* LiAg3Cl4 in I-42m, (100) surface, 8.7 Å film: HSE06 CBM depth below vacuum 4.59 eV
* Re$_{2}$SSe$_{2}$Te in P-1, two-dimensional crystal, 1-layer-thick film: r2SCAN+D3(BJ) CBM depth below vacuum 3.94 eV
* NaGeP(11-20) slab in P6$_{3}$mc, thickness t = 9.0 Å: HISS CBM depth below vacuum 3.16 eV
* La$_{2}$LiSbO$_{6}$(010) slab in P2$_{1}$/c, thickness t = 11.5 Å: r2SCAN CBM depth below vacuum 3.07 eV
* Ag$_{2}$GeS$_{2}$Se(100) slab in Cmc2$_{1}$, thickness t = 17.7 Å: HSE06 CBM depth below vacuum 4.28 eV
* InAlTe2 in R3m, (11-20) surface, 8.1 Å film: HSE06 (remark: doubtful: this k-mesh is coarse for a metal) CBM depth below vacuum 4.52 eV
* TiHfS$_{2}$Se$_{2}$ in Pm, two-dimensional crystal, 3-layer: r2SCAN+D3(BJ) CBM depth below vacuum 5.62 eV
* Zn$_{3}$MgSSe$_{3}$(010) slab in Cm, thickness t = 10.0 Å: LDA CBM depth below vacuum 4.11 eV
* In$_{5}$PAs$_{2}$Sb$_{2}$(100) slab in Imm2, thickness t = 8.8 Å: r2SCAN CBM depth below vacuum 3.85 eV
* PdAg$_{2}$F$_{4}$, film, in (010) orientation,, slab thickness of about 9 Å, surface indexed in the ordered cell: LDA CBM depth below vacuum 5.22 eV
* calcium hydride iodide (CaHI), two-dimensional crystal: SCAN CBM depth below vacuum 2.47 eV
* SnPdSe$_{4}$ in C2/m, two-dimensional crystal, 4-layer: rVV10 CBM depth below vacuum 5.21 eV
* MnInF$_{3}$(100) slab in C2/m, thickness t = 21.6 Å: PBEsol (remark: not the ground state) CBM depth below vacuum 3.00 eV
* YWO4 in C2/c, (010) surface, 10.9 Å film: HISS (remark: doubtful) CBM depth below vacuum 3.08 eV
* Mn$_{2}$CdBr$_{6}$ in P-31m, two-dimensional crystal, 1-layer-thick film: LAK CBM depth below vacuum 3.55 eV
* Li$_{6}$NCl$_{3}$(11-20) slab in P-3m1, thickness t = 5.4 Å: HSE06 CBM depth below vacuum 1.31 eV